First-principles data

We ran BEEF-vdW on Sc<sub>8</sub>S<sub>5</sub>O<sub>7</sub> (space group C2) and found that its mean electron mass is 1.01 m_e.
We ran mBEEF on NaBe<sub>4</sub>As<sub>3</sub> (space group R-3m) and found that its mean electron mass is 0.35 m_e.
We ran r²SCAN on CaAl<sub>2</sub>Ga<sub>2</sub>O<sub>7</sub> (space group P-1) and found that its mean electron mass is 0.41 m_e.
When CsLiSe (space group P4/nmm) is calculated with SCAN (remark: doubtful), the mean electron mass is 0.66 m_e.